Computed values

trigonal La2PbI2 [P-3m1], V_{Pb}^0 center, periodic cell with 35 atoms
functional: r2SCAN+D3(BJ)
calculated largest energy gap near the Fermi level: 0.281 eV
calculated HOMO-LUMO energy gap ΔEHL: 0.000 eV

wurtzite BP(10-10) slab [P6_3mc], 16.5 Å slab
functional: r²SCAN
surface energy: 1.6 J m-2

AuCoF6, freestanding sheet
functional: HSE
calculated largest energy gap near the Fermi level: 3.563 eV
calculated HOMO-LUMO energy gap ΔEHL: 3.563 eV
maximum site-projected spin moment: 3.135 μ_B

Mg6Bi2N [Fm-3m], (111) surface, 15.6 Å film
functional: GGA-PBEsol
electronic density of states near the Fermi level (within about 0.2 eV): 0.241 states/eV per atom